* (100) TiTaGe₂Si₂ surface in C2, no. 5, 6.4 Å thick film: PBE workfunction 4.08 eV
* Ni3Al4 in C2/m, (001) surface, 4.5 Å film: PBEsol (remark: doubtful) mean density of states in a window of roughly ±0.2 eV centred on EF 0.602 states/eV per atom
* (001) Mo₂CoS₄ surface in C2/m, no. 12, 5.4 Å thick film: PET-OMat-S (machine-learned potential) surface energy σ 1.52 J m-2
* (101̄0) SrCu₄As₂ surface in R3̄m, no. 166, 6.1 Å thick film: PBE workfunction 3.74 eV